pristine TiN(100), reaction Ru(chd)(CO)3 → Ru(chd)(CO)2* + CO* (Ru(chd)(CO)3 = tricarbonyl(1,3-cyclohexadiene)ruthenium) at a full inhibitor layer of trimethoxy(propyl)silane (bound by Si(nPr)(OMe)3 → SiC5H13O2* + CH3O*; 1.7 per nm²), less one molecule per cell,, surface cell area 1.78 nm², p = 10 Pa; transition-state theory on optB88-vdW//r2SCAN+rVV10 (remark: not checked against measurements; the product can fall back, so it assumes a further step that takes 1 s; with estimated vibrations); log10 of the net rate per site in s⁻¹ at 150 °C, for this reaction in the absence of competing ones -5.7; log10 of the net rate per site in s⁻¹ at 250 °C, for this reaction in the absence of competing ones -7.5; log10 of the net rate per site in s⁻¹ at 350 °C, for this reaction in the absence of competing ones -8.8
Ru (0001), bare, reaction [C8H17S]* + HfCl4 → Cl* + [C8H17S]HfCl3 at a full inhibitor layer of 1-octanethiol (bound by OctSH → C8H17S* + ½ H2; 5.7 per nm²), less one molecule per cell,, surface cell area 1.57 nm², p = 10 Pa; transition-state theory on optB88-vdW//r2SCAN+rVV10 (remark: not checked against measurements; from a constrained structure, not a true saddle; the products lie above the transition state; the reference layer relaxed to a lower form; the top may be a constrained point on the way into the layer; with estimated vibrations); log10 of the net rate per site in s⁻¹ at 150 °C, for this reaction in the absence of competing ones -24.1; log10 of the net rate per site in s⁻¹ at 250 °C, for this reaction in the absence of competing ones -18.2; log10 of the net rate per site in s⁻¹ at 350 °C, for this reaction in the absence of competing ones -14.2
amorphous HfO2 with 6.7 OH per 100 Å² of surface, reaction C6H9* + H2O → BuCCH + OH* at a full inhibitor layer of 1-hexyne (bound by BuCCH + OH* → C6H9* + H2O; 5.0 per nm²), surface cell area 1.19 nm², p = 10 Pa; transition-state theory on rev-vdW-DF2//r2SCAN+rVV10 (remark: r2SCAN+rVV10 missed its lab check on layers' densities and losses; one patch of a glass that a learned potential made; other bonds change too; the loss may only thin the layer; the reference surface relaxed to a lower form); log10 of the net rate per site in s⁻¹ at 150 °C, for this reaction in the absence of competing ones 3.8; log10 of the net rate per site in s⁻¹ at 250 °C, for this reaction in the absence of competing ones 3.3; log10 of the net rate per site in s⁻¹ at 350 °C, for this reaction in the absence of competing ones 2.9; log10 of the net rate per site in s⁻¹ at 450 °C, for this reaction in the absence of competing ones 2.7
amorphous SiO2 with 4.1 OH per 100 Å² of surface, reaction [C6H5O]* + HfCl4 → Cl* + [C6H5O]HfCl3 at a full inhibitor layer of phenol (bound by phenol + OH* → C6H5O* + H2O; 4.1 per nm²), less one molecule per cell,, surface cell area 1.45 nm², p = 10 Pa; transition-state theory on optB88-vdW//r2SCAN+rVV10 (remark: not checked against measurements; an unconfirmed saddle; one patch of a glass that a learned potential made; the slab has a lower form; with estimated vibrations); log10 of the net rate per site in s⁻¹ at 150 °C, for this reaction in the absence of competing ones -8.5; log10 of the net rate per site in s⁻¹ at 250 °C, for this reaction in the absence of competing ones -7.1; log10 of the net rate per site in s⁻¹ at 350 °C, for this reaction in the absence of competing ones -6.1
Co (0001), bare, reaction Ru(tmm)(CO)3 → C7H5O3Ru* + H* (by C-H scission; Ru(tmm)(CO)3 = tricarbonyl(trimethylenemethane)ruthenium) at a full inhibitor layer of trimethoxy(propyl)silane (bound by Si(nPr)(OMe)3 → SiC6H15O3* + ½ H2; 1.4 per nm²), surface cell area 1.47 nm², p = 10 Pa; transition-state theory on optB88-vdW//r2SCAN+rVV10 (remark: not checked against measurements; from a constrained structure, not a true saddle; the inhibitors move aside, over an unknown barrier; the rate leaves out the wait in a deeper state, so may be far too fast; the top may be a constrained point on the way into the layer; with estimated vibrations); log10 of the net rate per site in s⁻¹ at 150 °C, for this reaction in the absence of competing ones -0.3; log10 of the net rate per site in s⁻¹ at 250 °C, for this reaction in the absence of competing ones -0.4; log10 of the net rate per site in s⁻¹ at 350 °C, for this reaction in the absence of competing ones -0.4
Cu (111), bare, reaction Si(OH)(OtBu)3 → C12H27O4Si* + H* (by O-H scission; Si(OH)(OtBu)3 = tris(tert-butoxy)(hydroxy)silane) at a full inhibitor layer of butanethiol (bound by BuSH → C4H9S* + ½ H2; 6.1 per nm²), less one molecule per cell,, surface cell area 1.48 nm², p = 10 Pa; transition-state theory on rev-vdW-DF2//r2SCAN+rVV10 (remark: not checked against measurements; a surface atom is drawn up, over an unknown barrier; from a constrained structure, not a true saddle; the final products' energy is unknown; the inhibitors move aside, over an unknown barrier; with estimated vibrations); log10 of the net rate per site in s⁻¹ at 150 °C, for this reaction in the absence of competing ones -31.9; log10 of the net rate per site in s⁻¹ at 250 °C, for this reaction in the absence of competing ones -26.2; log10 of the net rate per site in s⁻¹ at 350 °C, for this reaction in the absence of competing ones -22.2
amorphous MoO3 with 4.1 OH per nm² (a model of molybdenum's native oxide), reaction O-H* + MoCl5 → O-MoCl4* + HCl at a full inhibitor layer of acetic acid (bound by AcOH + OH* → C2H3O2* + H2O; 4.1 per nm²), less one molecule per cell,, 1.46 nm² cell, gas at 10 Pa; transition-state theory on rev-vdW-DF2//r2SCAN+rVV10 (remark: not checked against measurements; a structure isn't fully relaxed; from a constrained structure, not a true saddle; one patch of a glass that a learned potential made; the products lie above the transition state; the reference layer relaxed to a lower form; with estimated vibrations); log10 of the net rate per site in s⁻¹ at 250 °C, for this reaction in the absence of competing ones 2.4; log10 of the net rate per site in s⁻¹ at 400 °C, for this reaction in the absence of competing ones 2.0; log10 of the net rate per site in s⁻¹ at 550 °C, for this reaction in the absence of competing ones 1.6
clean CoSi2(111) whose top three atomic planes are Si, Co and Si, in that order, reaction [C4H9S]* + Hf(NMe2)4 → NMe2* + [C4H9S]Hf(NMe2)3 (Hf(NMe2)4 = tetrakis(dimethylamido)hafnium) at a full inhibitor layer of butanethiol (bound by BuSH → C4H9S* + H*; 3.6 per nm²), less one molecule per cell,, surface cell area 1.10 nm², p = 10 Pa; transition-state theory on rev-vdW-DF2//r2SCAN+rVV10 (remark: not checked against measurements; with estimated vibrations); log10 of the net rate per site in s⁻¹ at 150 °C, for this reaction in the absence of competing ones -17.0; log10 of the net rate per site in s⁻¹ at 250 °C, for this reaction in the absence of competing ones -15.2; log10 of the net rate per site in s⁻¹ at 350 °C, for this reaction in the absence of competing ones -14.0
Si0.5Ge0.5(100), with OH on each dimer's Si and H on its Ge, on alternate sides of the row, reaction Mo(CO)6 → Mo(CO)5* + CO, 1.22 nm² cell, gas at 10 Pa; transition-state theory on HSE06-D3(BJ)//r2SCAN+rVV10 (remark: r2SCAN+rVV10 missed its lab check on sticking probabilities; one random arrangement of the alloy); log10 of the net rate per site in s⁻¹ at 150 °C, for this reaction in the absence of competing ones -8.6; log10 of the net rate per site in s⁻¹ at 250 °C, for this reaction in the absence of competing ones -7.0; log10 of the net rate per site in s⁻¹ at 350 °C, for this reaction in the absence of competing ones -6.0; log10 of the net rate per site in s⁻¹ at 450 °C, for this reaction in the absence of competing ones -5.1
β-Si3N4(0001) with 6.0 OH and 6.0 NH per nm², carrying the product of O-H* + Ru(cymene)(chd) → O-Ru(cymene)(chd·H)*, reaction Ru(cymene)(chd·H)* + H2 → Ru(chd·H)(H2)* + cymene, surface cell area 1.50 nm², p = 10 Pa; transition-state theory on optB88-vdW//r2SCAN+rVV10 (remark: not checked against measurements; a lower path may exist; from a constrained structure, not a true saddle; the slab has a lower form; with estimated vibrations); log10 of the net rate per site in s⁻¹ at 150 °C, for this reaction in the absence of competing ones -12.0; log10 of the net rate per site in s⁻¹ at 250 °C, for this reaction in the absence of competing ones -8.8; log10 of the net rate per site in s⁻¹ at 350 °C, for this reaction in the absence of competing ones -6.5; log10 of the net rate per site in s⁻¹ at 450 °C, for this reaction in the absence of competing ones -4.9
Mo (110), bare, reaction MoO2Br2 → MoOBr2* + O* at a full inhibitor layer of butanethiol (bound by BuSH → C4H9S* + ½ H2; 5.9 per nm²), surface cell area 1.54 nm², p = 10 Pa; transition-state theory on optB88-vdW//r2SCAN+rVV10 (remark: not checked against measurements; from a constrained structure, not a true saddle; the adsorbed precursor is ionized, so this holds only at about one per cell; the inhibitors move aside, over an unknown barrier; the top may be a constrained point on the way into the layer; with estimated vibrations); log10 of the net rate per site in s⁻¹ at 250 °C, for this reaction in the absence of competing ones -18.2; log10 of the net rate per site in s⁻¹ at 400 °C, for this reaction in the absence of competing ones -14.3; log10 of the net rate per site in s⁻¹ at 550 °C, for this reaction in the absence of competing ones -11.8
hydroxylated rutile-type SnO2(110) with 4.7 μ1-OH and 4.7 μ2-OH per nm², reaction O-H* + MoCl5 → O-MoCl4* + HCl, surface cell area 1.29 nm², p = 10 Pa; transition-state theory on rev-vdW-DF2//r2SCAN+rVV10 (remark: this method missed its lab check on sticking probabilities; includes a surface proton's move; other bonds change too; sensitive to the slab's thickness; the saddle may be that of another motion); log10 of the net rate per site in s⁻¹ at 150 °C, for this reaction in the absence of competing ones 4.1; log10 of the net rate per site in s⁻¹ at 250 °C, for this reaction in the absence of competing ones 4.1; log10 of the net rate per site in s⁻¹ at 350 °C, for this reaction in the absence of competing ones 4.1; log10 of the net rate per site in s⁻¹ at 450 °C, for this reaction in the absence of competing ones 4.1
amorphous Ta2O5 with 4.7 OH per nm², reaction MoCl5 → MoCl4* + Cl* at a full inhibitor layer of trimethoxy(propyl)silane (bound by Si(nPr)(OMe)3 + H* → SiC5H13O2* + CH4O; 1.6 per nm²), 1.27 nm² cell, gas at 10 Pa; transition-state theory on rev-vdW-DF2//r2SCAN+rVV10 (remark: not checked against measurements; from a constrained structure, not a true saddle; in the adsorbed product the ligand only bridges to the surface; no saddle was found; one patch of a glass that a learned potential made; the product can fall back, so it assumes a further step that takes 1 s; the slab has a lower form; with estimated vibrations); log10 of the net rate per site in s⁻¹ at 250 °C, for this reaction in the absence of competing ones -4.7; log10 of the net rate per site in s⁻¹ at 400 °C, for this reaction in the absence of competing ones -6.7; log10 of the net rate per site in s⁻¹ at 550 °C, for this reaction in the absence of competing ones -7.9
bare cubic TaN(100), distorted, reaction [C5H4N]* + MoCl5 → Cl* + [C5H4N]MoCl4* at a full inhibitor layer of pyridine (bound by pyridine → C5H4N* + ½ H2; 5.2 per nm²), 1.54 nm² cell, gas at 10 Pa; transition-state theory on rev-vdW-DF2//r2SCAN+rVV10 (remark: not checked against measurements; a structure isn't fully relaxed; each molecule is taken to wait as the bound ion; from a constrained structure, not a true saddle; the adsorbed precursor is ionized, so this holds only at about one per cell; the final products' energy is unknown; the ideal slab's distortion is peculiar to this cell; the reference layer relaxed to a lower form; with estimated vibrations); log10 of the net rate per site in s⁻¹ at 250 °C, for this reaction in the absence of competing ones -41.3; log10 of the net rate per site in s⁻¹ at 400 °C, for this reaction in the absence of competing ones -29.8; log10 of the net rate per site in s⁻¹ at 550 °C, for this reaction in the absence of competing ones -23.6
W (110), bare, reaction [C4H9S]* + Hf(OiPr)4 → OiPr* + [C4H9S]Hf(OiPr)3 (Hf(OiPr)4 = tetraisopropoxohafnium) at a full inhibitor layer of butanethiol (bound by BuSH → C4H9S* + ½ H2; 6.1 per nm²), less one molecule per cell,, surface cell area 1.48 nm², p = 10 Pa; transition-state theory on optB88-vdW//r2SCAN+rVV10 (remark: not checked against measurements; from a constrained structure, not a true saddle; the final products' energy is unknown; the reference layer relaxed to a lower form; with estimated vibrations); log10 of the net rate per site in s⁻¹ at 150 °C, for this reaction in the absence of competing ones -72.0; log10 of the net rate per site in s⁻¹ at 250 °C, for this reaction in the absence of competing ones -59.3; log10 of the net rate per site in s⁻¹ at 350 °C, for this reaction in the absence of competing ones -50.7
wurtzite-structure (B4) CoO(0001) with 5.7 bridging OH per nm², standing in for the native oxide of cobalt, reaction O-H* + MoO2Cl2 → O-MoO2Cl* + HCl at a full inhibitor layer of butylphosphonic acid (bound by BuPO3H2 → PC4H10O3* + H*; 2.8 per nm²), less one molecule per cell,, surface cell area 1.40 nm², p = 10 Pa; transition-state theory on r2SCAN+rVV10 (remark: not checked against measurements; with estimated vibrations); log10 of the net rate per site in s⁻¹ at 250 °C, for this reaction in the absence of competing ones 4.2; log10 of the net rate per site in s⁻¹ at 400 °C, for this reaction in the absence of competing ones 4.2; log10 of the net rate per site in s⁻¹ at 550 °C, for this reaction in the absence of competing ones 4.1
amorphous Al2O3 with 7.2 OH per nm², reaction O-H* + WOCl4 → O-WOCl3* + HCl at a full inhibitor layer of aniline (bound by aniline + OH* → C6H6N* + H2O; 4.5 per nm²), less one molecule per cell,, 1.11 nm² cell, gas at 10 Pa; transition-state theory on HSE06-D3(BJ)//r2SCAN+rVV10 (remark: not checked against measurements; from a constrained structure, not a true saddle; its electronic state is in doubt; one patch of a glass that a learned potential made; the slab has a lower form; the true top may be higher; with estimated vibrations); log10 of the net rate per site in s⁻¹ at 250 °C, for this reaction in the absence of competing ones -13.0; log10 of the net rate per site in s⁻¹ at 400 °C, for this reaction in the absence of competing ones -10.3; log10 of the net rate per site in s⁻¹ at 550 °C, for this reaction in the absence of competing ones -8.5